Calculated properties

| crystal | symmetry | system | functional | remark | result |
|---|---|---|---|---|---|
| In-Ga-Zn oxide (amorphous, 1:3:6 metal atomic ratio) | - | Ga atom (bonded to 4 O; 2.63 Å from the defect) at interstitial H (charge -1; as a hydroxyl; nearest metals Zn at 2.4 Å, Zn at 2.4 Å, Ga at 2.6 Å, In at 2.7 Å and Ga at 3.0 Å) | LAK on r²SCAN geometries | such values missed their lab check; a learned potential made the glass; metals trap two of the electrons, and in HSE06 such forms are almost never as stable as charge +1; includes a lasting rearrangement of the glass | quadrupole coupling C_Q of ⁷¹Ga -6.1 MHz |
| WF6 adsorbed on GaN(10-10), with one NH2 on each top Ga and one H on each top N | - | coverage 1.01 per nm², intact | r²SCAN+rVV10 | a bond of the surface opens | shortest bond from adsorbate W to surface N 1.94 Å; shortest hydrogen bond (N-H···F, from the surface's H to the acceptor) 1.78 Å; largest change in W-F bond length on adsorption 0.185 Å |
| isolated Zn adatom at a close-packed step edge of Ta(110) | - | - | r²SCAN+rVV10 | this method missed its lab check on metal adatoms; the slab's magnetism may be an artefact | adsorption energy at the step's foot, from the free atom (negative if bound) -2.422 eV |
| ordered Mg0.5Zn0.5Se | P-4m2 | Ba_Zn, chemically ordered alloy, growth conditions giving the lowest formation energy, Δμ(Ba) = -3.17 eV, Δμ(Zn) = 0 eV with respect to elemental Ba and Zn | r²SCAN+rVV10 with HSE06 band edges + a polaron self-interaction correction | not converged with the cell's size; not checked against measurements | formation energy with Fermi level at valence band top (charge +1) 1.41 eV |
| 2H-WSe2 | - | O_Se-H_i, 2H polytype, at the measured lattice, charge +1, C3v symmetry, local vibrational mode: the highest of 4, mainly a stretch of O-H | r2SCAN | - | anharmonic fundamental wavenumber (along this mode alone) 3437 cm-1; anharmonic first-overtone wavenumber 6673 cm-1; anharmonic fundamental wavenumber (with D in place of H) 2541 cm-1; anharmonic H/D wavenumber ratio 1.352; anharmonic change of the wavenumber (from the harmonic one) -5.2 % |
| sapphire (Al2O3) | - | Y_Al-Zn_Al, charge +1, spin 1, about C1 symmetry, nucleus: O with 3 Al at 1.89 to 2.11 Å, with the most spin | r²SCAN on HSE06 geometries | - | quadrupole coupling eQVzz/h of ¹⁷O -9.96 MHz; net spin on the atom (in its Voronoi cell) 0.626 electrons |
| monoclinic ZrO2 | - | Sc_Zr, charge +1, spin 1, about C1 symmetry, nucleus: Zr with 7 O at 2.06 to 2.25 Å, 2.19 Å from the atom with the most spin | r²SCAN on HSE06 geometries | a lower, rearranged state exists; the isotropic part is numerically unsure by about 3 MHz; the isotropic part lacks core polarization; in a test radical the isotropic part was over 25% off the all-electron value | isotropic ⁹¹Zr hyperfine coupling a 4.98 MHz |
| Si(111) with singly terminated top-layer atoms (7.8 per nm² carrying F instead of Cl, any others keeping Cl) | - | recoil ejection of F from the surface, outermost F atom with 1 F-Si bond to the surface, recoil along the outward surface normal, 1.15 nm² cell, 0 K | r²SCAN molecular dynamics | this method missed its lab check on differences between elements' cohesive energies; from the kinematics of one elastic head-on hit from behind, so not a sputtering threshold | minimum He ion energy to give the threshold recoil 11.6 eV; minimum Ne ion energy to give the threshold recoil 6.68 eV; minimum Ar ion energy to give the threshold recoil 7.64 eV; minimum Kr ion energy to give the threshold recoil 11.1 eV; minimum Xe ion energy to give the threshold recoil 15.1 eV; minimum electron energy to give the threshold recoil 54.9 keV |